amorphous In-Ga-Zn-O (In:Ga:Zn = 2:1:3), O atom (bonded to 3 In; 3.38 Å from the defect) at interstitial H (charge -1; as a hydroxyl; nearest metals Zn at 2.5 Å, In at 2.7 Å, Zn at 2.7 Å, Zn at 2.8 Å and In at 3.1 Å) / r2SCAN (remark: not checked against measurements; a learned potential made the glass; metals trap two of the electrons, and in HSE06 such forms are almost never as stable as charge +1; includes a lasting rearrangement of the glass; without the cell's charged background, about 0.2 eV higher per unit of positive charge; with the core hole its sign may differ) / initial-state O 1s core-level binding energy shift relative to the O average in the defect-free film: -0.63 eV / O 1s BE shift (initial state only, same atom, defective minus pristine): -0.12 eV
amorphous In-Ga-O with In:Ga = 3:1, O atom (bonded to 2 In and 1 Ga; to 3 In and 1 Ga without the defect; 2.62 Å from the defect) at an O vacancy (charge 0; the missing O was bonded to 3 In and 1 Ga; nearest metals In at 1.5 Å, In at 2.4 Å, Ga at 2.5 Å, In at 2.6 Å and In at 2.8 Å) / r2SCAN (remark: not checked against measurements; a learned potential made the glass; it may ionize in a larger cell; includes a lasting rearrangement of the glass; with the core hole its sign may differ) / initial-state O 1s core-level binding energy shift relative to the O average in the defect-free film: -0.20 eV / O 1s BE shift (initial state only, same atom, defective minus pristine): -0.10 eV
amorphous In-Ga-Zn-O (In:Ga:Zn = 3:1:1), O atom (bonded to 1 In and 2 Ga; 3.69 Å from the defect) at interstitial H (charge +1; as a hydroxyl; nearest metals In at 2.4 Å, Zn at 2.6 Å, In at 2.6 Å, In at 2.9 Å and Ga at 3.0 Å) / r2SCAN (remark: not checked against measurements; a learned potential made the glass; without the cell's charged background, about 0.2 eV higher per unit of positive charge; with the core hole its sign may differ) / initial-state O 1s core-level binding energy shift relative to the O average in the defect-free film: -0.33 eV / O 1s BE shift (initial state only, same atom, defective minus pristine): 0.02 eV
In₂O₃ in the amorphous phase, O atom (bonded to 4 In; 2.65 Å from the defect) at an O vacancy with one H 2.8 Å away (charge -1; as H on metal; the missing O was bonded to 4 In; the metals nearest to the vacant site are In at 1.8 Å, In at 2.1 Å, In at 2.1 Å, In at 2.6 Å and In at 3.7 Å) / r2SCAN (remark: not checked against measurements; a learned potential made the glass; it may ionize in a larger cell; metals trap two of the electrons, and in HSE06 such forms are almost never as stable as charge +1; without the cell's charged background, about 0.2 eV higher per unit of positive charge; with the core hole its sign may differ) / initial-state O 1s core-level binding energy shift relative to the O average in the defect-free film: 0.32 eV / O 1s BE shift (initial state only, same atom, defective minus pristine): 0.04 eV
amorphous In-Ga-Zn-O (In:Ga:Zn = 2:1:2), O atom (bonded to 1 In, 2 Ga and 1 Zn; 3.92 Å from the defect) at interstitial H (charge +1; as a hydroxyl; nearest metals Zn at 2.5 Å, Zn at 2.6 Å, In at 2.8 Å, In at 2.8 Å and In at 3.2 Å) / r2SCAN (remark: not checked against measurements; a learned potential made the glass; includes a lasting rearrangement of the glass; without the cell's charged background, about 0.2 eV higher per unit of positive charge; with the core hole its sign may differ) / initial-state O 1s core-level binding energy shift relative to the O average in the defect-free film: 1.03 eV / O 1s BE shift (initial state only, same atom, defective minus pristine): -0.12 eV
amorphous Ga2O3, O atom (bonded to 3 Ga; 3.45 Å from the defect) (the higher in shift of 2 such) at an O vacancy with one H 2.4 Å away (charge -1; as H on metal; the missing O was bonded to 4 Ga; the metals nearest to the vacant site are Ga at 1.2 Å, Ga at 1.5 Å, Ga at 3.2 Å, Ga at 3.4 Å and Ga at 3.4 Å) / r2SCAN (remark: not checked against measurements; a learned potential made the glass; metals trap two of the electrons; without the cell's charged background, about 0.2 eV higher per unit of positive charge; with the core hole its sign may differ) / initial-state O 1s core-level binding energy shift relative to the O average in the defect-free film: -0.12 eV / O 1s BE shift (initial state only, same atom, defective minus pristine): -0.39 eV
amorphous Ga-Zn-O with Ga:Zn = 1:5, O atom (bonded to 1 Ga and 3 Zn; 3.56 Å from the defect) at an O vacancy (charge 0; the missing O was bonded to 1 Ga and 3 Zn; nearest metals Ga at 1.4 Å, Zn at 1.7 Å, Zn at 2.0 Å, Zn at 2.3 Å and Zn at 3.4 Å) / r2SCAN (remark: not checked against measurements; a learned potential made the glass; with the core hole its sign may differ) / initial-state O 1s core-level binding energy shift relative to the O average in the defect-free film: -0.02 eV / O 1s BE shift (initial state only, same atom, defective minus pristine): -0.15 eV
amorphous In-Ga-Zn-O (In:Ga:Zn = 3:2:1), O atom (bonded to 2 In and 1 Ga; 2.35 Å from the defect) at an O vacancy holding one H (charge -1; as H on metal; the missing O was bonded to 1 In and 2 Ga; nearest metals Ga at 1.8 Å, In at 2.4 Å, Ga at 2.8 Å, In at 3.4 Å and Ga at 3.5 Å) / r2SCAN (remark: not checked against measurements; a learned potential made the glass; it may ionize in a larger cell; metals trap two of the electrons, and in HSE06 such forms are almost never as stable as charge +1; without the cell's charged background, about 0.2 eV higher per unit of positive charge; with the core hole its sign may differ) / initial-state O 1s core-level binding energy shift relative to the O average in the defect-free film: -0.26 eV / O 1s BE shift (initial state only, same atom, defective minus pristine): -0.35 eV
amorphous In-Zn-O with In:Zn = 2:1, O atom (bonded to 2 In and 2 Zn; 3.89 Å from the defect) at an O vacancy (charge 0; the missing O was bonded to 3 In and 1 Zn; nearest metals In at 1.6 Å, In at 2.1 Å, In at 2.4 Å, Zn at 2.7 Å and In at 3.7 Å) / r2SCAN (remark: not checked against measurements; a learned potential made the glass; it may ionize in a larger cell; with the core hole its sign may differ) / initial-state O 1s core-level binding energy shift relative to the O average in the defect-free film: 0.47 eV / O 1s BE shift (initial state only, same atom, defective minus pristine): 0.01 eV
amorphous Ga-Zn oxide (Ga:Zn = 1:2), O atom (bonded to 2 Ga and 2 Zn; 3.74 Å from the defect) at an O vacancy with one H 4.0 Å away (charge -1; as H on metal; the missing O was bonded to 1 Ga and 2 Zn; the metals nearest to the vacant site are Zn at 1.4 Å, Zn at 1.7 Å, Ga at 2.1 Å, Ga at 3.1 Å and Zn at 3.2 Å) / r2SCAN (remark: not checked against measurements; a learned potential made the glass; metals trap two of the electrons, and in HSE06 such forms are almost never as stable as charge +1; without the cell's charged background, about 0.2 eV higher per unit of positive charge; with the core hole its sign may differ) / initial-state O 1s core-level binding energy shift relative to the O average in the defect-free film: 0.41 eV / O 1s BE shift (initial state only, same atom, defective minus pristine): 0.08 eV
amorphous In-Ga-Zn-O (In:Ga:Zn = 4:1:1), O atom (neighbours In at 2.12 Å (which has 6 O), In at 2.16 Å (6 O), In at 2.17 Å (6 O), In at 2.26 Å (5 O)), non-defective cell, melt-quench realization 5 / r2SCAN (remark: not checked against measurements; a learned potential made the glass) / initial-state O 1s core-level binding energy shift relative to the O average in the defect-free film: 0.10 eV
amorphous In-Ga-O with In:Ga = 1:2, O atom (bonded to 3 Ga; to 1 In and 2 Ga without the defect; 2.97 Å from the defect) at an O vacancy holding one H (charge +1; as H on metal; the missing O was bonded to 3 Ga; nearest metals Ga at 1.7 Å, Ga at 1.9 Å, Ga at 2.2 Å, In at 3.2 Å and Ga at 3.7 Å) / r2SCAN (remark: not checked against measurements; a learned potential made the glass; includes a lasting rearrangement of the glass; without the cell's charged background, about 0.2 eV higher per unit of positive charge; with the core hole its sign may differ) / initial-state O 1s core-level binding energy shift relative to the O average in the defect-free film: 0.30 eV / O 1s BE shift (initial state only, same atom, defective minus pristine): 0.28 eV